r2SCAN+rVV10 run on (101̄0)-oriented AlN surface, otherwise free of adsorbates, reaction Zn(C2H5)2(g) + NH2* → NH(ZnC2H5)* + C2H6(g) (exchange with a surface group; the two bonds swap partners) at a surface Al atom, adsorbate on an adjacent N: H, cell area: 1.23 nm² finished: outward dipole moment change Δμ per cell after the reaction step, relative to the surface before it, excluding any gas-phase product = -0.08 e Å
r2SCAN+rVV10 run on (100) germanium with a 2×1 dimer reconstruction and every dimer atom singly H-terminated, etch step (*Ge)GeI3 → *GeI + GeI2(g) (GeI2 leaving; once the site has reacted with 2 HI), lateral cell size: 1.28 nm² (remark: may include the relief of strain in an etched pit) finished: outward surface dipole change per cell from before to after the step, with any gas-phase product removed = 0.22 e Å
r2SCAN+rVV10 run on bare Cu2O(111), reaction InMe3 → InMe2* + Me* (dissociative adsorption), 1.24 nm² cell (remark: the reference surface relaxed to a lower form; the surface rearranged as it relaxed) finished: product-state change in the outward cell dipole, referenced to the surface before the step = 0.52 e Å
r2SCAN+rVV10 run on Si(110), with one H on each top Si atom, etch step (*Si)(*SiH)2SiF + H2O2(g) → (*SiH)2SiF(OH) + *Si(OH) (H2O2 breaking the Si-Si back bond), 1.25 nm² cell finished: outward surface dipole change per cell from before to after the step, with any gas-phase product removed = 0.15 e Å
r2SCAN+rVV10 run on (0001) surface of β-Si₃N₄ terminated by Cl (6.0 nm⁻²) and NH (6.0 nm⁻²), etch step (*N)2(*NH)SiCl + HCl(g) + H2O(g) → (*N)2SiCl2···*NH2 + H2O(g) (HCl adding across the Si-N back bond (to *NH), with H2O as the proton's relay), lateral cell size: 1.50 nm² finished: outward surface dipole change per cell from before to after the step, with any gas-phase product removed = -0.25 e Å
r2SCAN+rVV10 run on bare bixbyite In₂O₃(111) slab, etch step Br2(g) → Br (on 1 O) + Br (on 2 In) (Br2 breaking its Br-Br bond), lateral cell size: 1.78 nm² finished: μ⊥(products adsorbed) − μ⊥(initial surface) per cell, positive toward the vacuum = -0.10 e Å
r2SCAN+rVV10 run on anatase TiO₂(101) without adsorbates, reaction Zr(NMe2)4 → Zr(NMe2)3* + NMe2* (dissociative adsorption), computational cell spanning 1.16 nm^2 (remark: crowded by its periodic images; the saddle covers only a later part of the step) finished: transition-state shift in the cell's outward dipole with respect to the surface before the reaction step = 0.80 e Å
r2SCAN+rVV10 run on α-Al₂O₃(0001) bearing 15.3 bridging OH per nm² (hydroxylated), reaction O-H* + Si(OMe)4 → O-Si(OMe)3* + MeOH (first ligand exchange), computational cell spanning 1.37 nm^2 finished: outward dipole moment change Δμ per cell after the reaction step, relative to the surface before it, excluding any gas-phase product = 0.19 e Å
r2SCAN+rVV10 run on (110)-oriented GaP surface, otherwise free of adsorbates, reaction PH3(g) + CH3* → PH2* + CH4(g) (exchange with a surface group; the molecule's H atom bonds to the surface group's C atom, and the rest of the molecule stays on the surface) at a surface Ga atom, adsorbate on an adjacent P: H, cell area: 1.25 nm² finished: transition-state shift in the cell's outward dipole with respect to the surface before the reaction step = 0.30 e Å, outward dipole moment change Δμ per cell after the reaction step, relative to the surface before it, excluding any gas-phase product = -0.09 e Å
r2SCAN+rVV10 run on clean InP(110), reaction Zn(C2H5)2(g) → ZnC2H5* + C2H5* (dissociative adsorption; ZnC2H5 goes to the P atom and C2H5 to the In atom) at two top atoms that face each other across a trough (bare In and bare P), 1.47 nm² cell finished: transition-state shift in the cell's outward dipole with respect to the surface before the reaction step = 0.10 e Å, product-state change in the outward cell dipole, referenced to the surface before the step = 0.18 e Å
r2SCAN+rVV10 run on SiO₂(101) (α-cristobalite, 4.9 single silanols/nm²), reaction O-H* + BCl3 + pyridine → O-BCl2* + pyridine·HCl (first ligand exchange), computational cell spanning 1.63 nm^2 finished: outward dipole moment change Δμ per cell after the reaction step, relative to the surface before it, excluding any gas-phase product = 0.05 e Å
r2SCAN+rVV10 run on bare GaSb(110), etch step *GaCl + HCl(g) → *GaCl-Cl + H (on 1 Sb) (HCl splitting its H-Cl bond; once the site has reacted with 1 HCl), 1.58 nm² cell (remark: the saddle covers only a later part of the step) finished: difference in outward supercell dipole between the transition state and the starting surface (TS minus surface) = -0.03 e Å
r2SCAN+rVV10 run on pristine MgO(100), etch step COF2(g) → COF (on 1 Mg and 1 O) + F (on 2 Mg), with the surface's Mg-O parted (COF2 breaking its C-F bond), lateral cell size: 1.41 nm² (remark: the product is barely a minimum) finished: μ⊥(products adsorbed) − μ⊥(initial surface) per cell, positive toward the vacuum = -0.62 e Å
r2SCAN+rVV10 run on Si0.5Ge0.5(100)-(2×1), with one H on each dimer atom, etch step (*Ge)(*Si)Ge(OH)2 + H2O(g) → (*Si)Ge(OH)3 + *GeH (H2O breaking the Ge-Ge back bond; once the site has reacted with 1 H2O), at the Ge that starts bonded to O at 1.79, O at 1.80, Si at 2.40 and Ge at 2.44 Å, whose 2.44 Å bond breaks, 1.22 nm² cell (remark: one random arrangement of the alloy) finished: difference in outward supercell dipole between the transition state and the starting surface (TS minus surface) = -0.11 e Å, TS Hirshfeld charge (reacting O atom) = -0.18 e, TS Hirshfeld charge (reacting H atom) = 0.03 e, μ⊥(products adsorbed) − μ⊥(initial surface) per cell, positive toward the vacuum = -0.10 e Å
r2SCAN+rVV10 run on bare GaAs(110), etch step *Ga + *AsH2 + HF(g) → *Ga-F + AsH3(g) (HF turning AsH2 into AsH3; once the site has reacted with 2 HF), 1.35 nm² cell finished: difference in outward supercell dipole between the transition state and the starting surface (TS minus surface) = 0.29 e Å, outward surface dipole change per cell from before to after the step, with any gas-phase product removed = -0.09 e Å